First-principles data

In₃PtBa₂ (#8), (201̄) slab
functional: r²SCAN
r2SCAN molecular adsorption energy of CH₄: -0.11 eV

Rb2MnAs2 (Ibam)
functional: r²SCAN
remark: the magnetic order is undecided
largest atomic magnetic moment: 3.42 μB
μ_0M_s: 0.21 T
Fermi-level spin polarization magnitude: 100 %
E(lowest non-FM order) − E(FM): 3 meV per magnetic atom

AlGeSe (R-3m), Zn on Al's site
functional: a hydrogen-like model (on r2SCAN+rVV10's band mass)
remark: a hydrogen-like estimate
acceptor charge transition level referenced to the VBM: 0.06 eV
deepest defect transition level, from the nearer of the VBM and CBM: 0.06 eV

In₃O₄ (#227)
functional: r²SCAN
atomic volume: 14.2 Å3/atom

ordered In₀.₂Ga₀.₈Sb (#160)
functional: r2SCAN+rVV10
theoretical density: 5.60 g/cm³
energy relative to competing phases: 15 meV atom⁻¹
E_coh: 3.05 eV per atom

ScBi₁₅O₂₄ (#1), (101̄) slab
functional: r²SCAN
specific surface energy: 0.21 J m-2

ZnTi₃N (#63)
functional: r²SCAN
remark: −3.19 eV on another face
r2SCAN-calculated adsorption energy E_ads for CO: -3.874 eV

SnLiP (#166)
functional: r2SCAN+rVV10
formation energy per atom: -0.41 eV per atom